Calculated properties

[DD-RSH-CAM] 2H-molybdenum disulphide (space group P6_3/mmc, no. 194), C_i (remark: a lower state may be missing; this method missed its lab check): highest stable charge = 0.00 e, lowest stable charge = -2 e
[harmonic transition-state theory on RPBE//rev-vdW-DF2] elementary step cyclo[CH2CH2CH2CH2CH2]* → cyclo[CH2CH2CH2CH2CH]* + H* on the Ru(0001) surface (remark: the reactant is unbound in this method, so this means little): log10 of the forward rate constant in s⁻¹ (200 °C) = 5.0, log10 of the forward rate constant in s⁻¹ (300 °C) = 6.3, log10 of the forward rate constant in s⁻¹ (400 °C) = 7.3
[HSE06 (partly with r2SCAN force constants) + T-matrix and Boltzmann transport] alpha-aluminum oxide, Zr_Al, +1 charge state, 1 × 10²⁰ defects per cm³, excluding scattering by free carriers, isotropic average (remark: the same calculation in r2SCAN missed its lab check on dopants that give free carriers; the defect's scattering is probably a little low): lattice thermal conductivity at 200 K = 44.8 W/(m K), lattice thermal conductivity at 400 K = 20.6 W/(m K), lattice thermal conductivity at 600 K = 14.1 W/(m K)
[HSE06 ΔSCF on r2SCAN geometries] a-InGaZnO4 obtained at a quenching rate of 270 K ps⁻¹, Zn atom (with a share of the trapped electrons; neighbours O at 1.98, 2.17 and 2.20 Å; nearest metal In at 2.58 Å; 1.57 Å from the defect) at an O vacancy holding one H (charge -1; as H on metal; the missing O was bonded to 1 In, 1 Ga and 1 Zn; nearest metals Zn at 1.6 Å, In at 2.0 Å, Ga at 2.5 Å, Zn at 3.1 Å and Zn at 3.5 Å) (remark: not checked against measurements; a learned potential made the glass; it may ionize in a larger cell; metals trap two of the electrons, and in HSE06 such forms are almost never as stable as charge +1; includes a lasting rearrangement of the glass; without the cell's charged background, about 0.2 eV higher per unit of positive charge): core-level Zn 2p binding-energy shift (relative to its element's mean in the defect-free film) = -0.08 eV
[r²SCAN] As substituting for Si at the (211) twin boundary in C11b MoSi2, most stable site, one solute atom per 0.85 nm²: shortest As-Si distance from the solute = 2.63 Å, shortest As-Mo distance from the solute = 2.67 Å, Bader charge of the As solute = -0.40 e, Voronoi volume of the As solute = 15.8 Å³
[HSE06 + Boltzmann transport with a constant mean free path] intermetallic ZrBi (space group Cmcm, no. 63), r²SCAN geometry, a < b < c setting (remark: the same calculation in r2SCAN missed its lab check): ordinary weak-field Hall coefficient at 295 K (negative if electron-like) (field along a) = -0.336 ×10⁻¹⁰ m³/C, ordinary weak-field Hall coefficient at 295 K (negative if electron-like) (field along b) = 6.39 ×10⁻¹⁰ m³/C, ordinary weak-field Hall coefficient at 295 K (negative if electron-like) (field along c) = 9.98 ×10⁻¹⁰ m³/C, ordinary weak-field Hall coefficient at 295 K (negative if electron-like) (averaged over directions) = 5.34 ×10⁻¹⁰ m³/C
[r2SCAN+rVV10] bare NiAl(110), surface Al atom (bonded to 6 Ni and 4 Al, and to O of the adsorbate; level with the adsorbate-free surface's top heavy atom; one of 2 alike) beside reacted N2O (split into N2 (on Ni) and O (on Al and Ni)), coverage 1.08 per nm² (remark: other products may be lower): shortest bond length Al-Ni = 2.48 Å, longest bond length Al-Ni = 2.67 Å, shortest bond length Al-Al = 2.84 Å, longest bond length Al-Al = 2.95 Å, bond length Al-O (to the adsorbate) = 1.80 Å
[r2SCAN-D4//ωB97X-D3(BJ)] gas-phase oxidative addition of Si2H6 to NiCl2 to form Ni(SiH3)2Cl2 (remark: the same calculation in ωB97M-V missed its lab check on activation energies; spin-contaminated; part of the path wasn't followed, so the barrier may be higher): transition-state enthalpy at 298 K (relative to the separated reactants, singlet path) = -8.7 kJ/mol